Computed values

InAlP2 (P-6m2) by MACE-MPA-0 (machine-learned potential) → bulk modulus K 70 GPa
Ta2NbCN2 (Amm2) by PBE → formation enthalpy -0.91 eV/atom
rhombohedral CdMnSe<sub>2</sub> (No. 166), +2.4% isotropic strain within the (0001) plane by LDA → average volume per atom 20.6 Å^3/atom
Pb3ZnS2Se2 (I4/mmm) by PBE → calculated E<sub>g</sub> 0.29 eV
Sb2S3 (C2/m) by PBE+D3(BJ) → hole conductivity effective mass (directional harmonic mean) 0.411 m_0
hexagonal H<sub>3</sub>O<sub>3</sub>Pr (No. 176) by PET-OMat-S (machine-learned potential) → average volume per atom 10.0 Å^3/atom
tetragonal Cu<sub>2</sub>FeS<sub>4</sub>Sn (No. 121) by PBE → magnetization M 0.49 Bohr magnetons per atom
trigonal SSe<sub>7</sub>W<sub>4</sub> (No. 156), +1.6% isotropic strain within the (0001) plane by LDA → effective mass of electrons 0.47 m_0